According to rev-vdW-DF2, an ordered monolayer of the silanetriol C10H7F17O3Si (O-H* + R-Si(OH)3 → O-Si(OH)2R* + H2O, R = 1H,1H,2H,2H-perfluorodecyl) on OH-covered (0001) face of α-Al2O3 bearing 15.3 bridging OH groups per square nanometre (remark: this kind of calculation missed its lab check; the silanes aren't cross-linked) has a grafting density that minimizes the energy per molecule (candidates 2.56 and 3.41) of 2.56 molecules/nm². According to rev-vdW-DF2, an ordered monolayer of the phosphonic acid C12H27O3P (R-PO(OH)2 → RPO3H* + ½ H2, R = dodecyl) on bare W(110) (remark: this kind of calculation missed its lab check) has a surface coverage that minimizes the energy per molecule (out of 3.54, 4.04 and 4.72) of 4.72 molecules/nm². At the rev-vdW-DF2 level, an ordered monolayer of the phosphonic acid C12H11O3P (R-PO(OH)2 → RPO3H* + ½ H2, R = biphenyl-4-yl) on unmodified TiN (100) surface (remark: this kind of calculation missed its lab check) shows a surface coverage that minimizes the energy per molecule (out of 3.2, 3.74 and 4.48) of 3.74 molecules/nm². According to rev-vdW-DF2, an ordered monolayer of the phosphonic acid C11H25O4P (R-PO(OH)2 → RPO3H* + H*, R = 11-hydroxyundecyl, H* on a surface anion) on unmodified Cu2O (111) surface (remark: this kind of calculation missed its lab check; a non-stoichiometric surface may be more stable; at one density or more, not every molecule is bonded to the surface; at one density or more, protons moved, so the layer isn't quite the equation's product; at one density or more, includes a rearrangement of the surface) has a grafting density that minimizes the energy per molecule (candidates 3.23 and 4.84) of 3.23 molecules/nm².